Simulation summary

## ordered YSe0.5S0.5 (space group R3m)
AM05 results
density of states N(E) averaged over approximately EF ± 0.4 eV: 0.268 states/eV per atom